DFT results

Mg2MnNi2 (space group Immm) | DFT (r2SCAN) | states at the Fermi level per eV per atom of its element (Mn 3d): 0.37 | states at the Fermi level per eV per atom of its element (Ni 3d): 0.38
TaW2Mo8 (space group #12) | DFT (r2SCAN) | resistivity times mean free path along worst axis: 9.81 ×10⁻¹⁶ Ω m²
K2ScP2S7 (space group P-1) | hybrid DFT (HSE06) | computed band gap: 3.2 eV
SrZn3As3 (space group P63/m) | r2SCAN+rVV10 | interband ε2 (0.5 eV): 18 | interband ε2 (0.75 eV): 14 | interband ε2 (1 eV): 9.7 | interband ε2 (1.25 eV): 10 | interband ε2 (1.5 eV): 5.0 | interband ε2 (2 eV): 1.8
Y10PtAl3 (space group P63/mmc) | DFT (r2SCAN) | computed band gap: 0.0 eV
Na3Y(CO3)3 (space group Ama2) | r2SCAN shifted to the HSE06 gap | refractive index at long wavelengths: 1.59 | electronic permittivity: 2.53 | refractive index at 589 nm: 1.61 | birefringence at long wavelengths: 0.061 | birefringence at 589 nm: 0.064 | Abbe number: 60
NaNi(SO4)F·2H2O (space group #11) | r2SCAN+U | net moment: 0.0 μB per atom
AgNiAlF6 (space group P-31c) | hybrid DFT (HSE06) | computed least direct gap: 4.90 eV
Tl3In2Br6 (space group #12) | r2SCAN+rVV10 | states at the Fermi level per eV per atom of its element (Tl 6s): 0.001 | states at the Fermi level per eV per atom of its element (Tl 6p): 0.007 | states at the Fermi level per eV per atom of its element (In 5s): 0.29 | states at the Fermi level per eV per atom of its element (In 5p): 0.039 | states at the Fermi level per eV per atom of its element (Br 4p): 0.060
LaRh2Ga (space group #59) | DFT (r2SCAN) | interband ε2 (0.5 eV): 35 | interband ε2 (0.75 eV): 25 | interband ε2 (1 eV): 30 | interband ε2 (1.25 eV): 32 | interband ε2 (1.5 eV): 28 | interband ε2 (2 eV): 25
Ba6Au5As (space group Immm) | DFT (r2SCAN) | resistivity times mean free path along worst axis: 31.5 ×10⁻¹⁶ Ω m²
Hf2NbC2 (space group #15) | DFT (r2SCAN) | states at the Fermi level per eV per atom of its element (Hf 5d): 0.45 | states at the Fermi level per eV per atom of its element (Nb 4d): 0.63 | states at the Fermi level per eV per atom of its element (C 2p): 0.098
TaMnSi (space group #189) | DFT (r2SCAN) | quadrupole coupling size (Mn): 7.73 MHz | highest NQR line (Mn): 2.32 MHz
Ba2GaSb2 (space group #72) | r2SCAN+rVV10 | unscreened plasma energy of free electrons: 2.05 eV | least unscreened plasma energy over polarisations: 1.19 eV | lowest plasmon: 9.80 eV | interband onset: 0.35 eV | sunlight absorbed by an opaque piece: 64 % | daylight through a 10 nm film: 38 %
CsLi2P (space group #59) | r2SCAN+rVV10 | energy above hull: 0.0 meV/atom | cohesive energy: 2.56 eV/atom | density: 2.99 g/cm³
RbK(BH4)2 (space group #166) | DFT (r2SCAN) | mean Bader basin volume (Rb): 27.9 Å³ | mean Bader basin volume (K): 21.2 Å³ | mean Bader basin volume (B): 4.2 Å³ | mean Bader basin volume (H): 11.9 Å³